Task: estimate the GGA-PBEsol result for the band of the symmetric Si-O stretch of O bonded to C and Si (mixed with the Si-C stretch of CH2 bonded to C and Si; one mode per cell) at the reacting site after the step Si-H* + Si(nPr)(OMe)3 → Si-Si(nPr)(OMe)2* + MeOH on Si(100)-(2×1) with the dangling bond of each dimer atom saturated by H (1.2 nm² cell) (remark: the product may have lower forms).
Answer: harmonic vibrational wavenumber ν̃ 746 cm⁻¹

Task: estimate the r2SCAN+rVV10 result for the band of the Mg-O stretch of OH bonded to three Mg (2 modes per cell) at the reacting site after the step O-H* + MoO2Cl2 → O-MoO2Cl* + HCl on hydroxylated MgO(111), with 13.1 bridging OH per nm² (0.9 nm² cell) (remark: such values missed their lab check in r2SCAN+rVV10; the product may have lower forms; less sure, as it couples to atoms that were held).
Answer: intensity-weighted ⟨ν̃_harm⟩ 479 cm⁻¹

Task: estimate the r2SCAN+rVV10 result for the band of the O-H stretch of hydrogen-bonded OH bonded to two Al (one mode per cell) at the reacting site before the step O-H* + SiMe3(NMe2) → O-SiMe3* + HNMe2 on hydroxylated α-Al2O3(0001) (15.3 bridging OH/nm²) (1.4 nm² cell) (remark: such values missed their lab check in r2SCAN+rVV10).
Answer: harmonic vibrational wavenumber ν̃ 3584 cm⁻¹ and harmonic vibrational frequency upon H-to-D isotopic substitution 2609 cm⁻¹

Task: estimate the HSE06 at r2SCAN's lattice result for the complex formed by a silicon-on-hafnium substitution and copper at an interstitial site (Si_Hf–Cu_i) in m-HfO2 (charge -1, C1 symmetry, local vibrational mode: the 2nd highest of 2, mainly a stretch of O-Si) (remark: its lab check passed, but had no case like this; may lie within the host's longitudinal optical band).
Answer: ω_harm 838 cm⁻¹

Task: estimate the r2SCAN+rVV10 result for the band of the bend of CH bonded to two C and Hf (the 2nd highest in wavenumber of 6 such; one mode per cell) at the reacting site after the step O-H* + HfCp(NMe2)3 → O-Hf(C5H5)(NMe2)2* + HNMe2 on Q³ α-cristobalite SiO2(101) surface (4.9 SiOH nm⁻²) (1.6 nm² cell) (remark: such values missed their lab check in r2SCAN+rVV10; the product may have lower forms).
Answer: harmonic vibrational wavenumber ν̃ 1288 cm⁻¹ and harmonic vibrational frequency upon H-to-D isotopic substitution 1009 cm⁻¹

Q: What does r²SCAN give for the complex formed by a phosphorus-on-carbon substitution and hydrogen at an interstitial site (P_C–H_i) in 4H-SiC (4H polytype, charge 0, Cs symmetry, local vibrational mode: the 2nd highest of 3)?
A: The ω_harm is 1456 cm⁻¹ and the harmonic frequency with the defect's H replaced by D is 1072 cm⁻¹.

Task: estimate the GGA-PBEsol result for the band of the symmetric N-H stretch of hydrogen-bonded NH2 bonded to Si (one mode per cell) at the reacting site after the step Mo(CO)6 → Mo(CO)5* + CO on β-Si3N4(0001) with surface densities of 6.0 nm⁻² for NH2 and 6.0 nm⁻² for NH (1.5 nm² cell) (remark: such values missed their lab check in r2SCAN+rVV10; the product may have lower forms).
Answer: harmonic vibrational wavenumber ν̃ 3364 cm⁻¹

Q: What does GGA-PBEsol give for the band of the antisymmetric Hf-N stretch of N bonded to two C and Hf (mixed with the rock of CH3 bonded to N; 2 modes per cell) at the reacting site after the step Ge-H* + Hf(NMe2)4 → Ge-Hf(NMe2)3* + HNMe2 on Ge(100)-(2×1) with the dangling bond of each dimer atom saturated by H (1.3 nm² cell) (remark: the product may have lower forms)?
A: The intensity-weighted ⟨ν̃_harm⟩ is 531 cm⁻¹.